Computed values

InGa5N2As4 (Pm), Bi replacing As (Bi_{As}) (site 3 of 4), 1 in 8
functional: GGA-PBEsol
computed energy gap between occupied and unoccupied states: 0.000 eV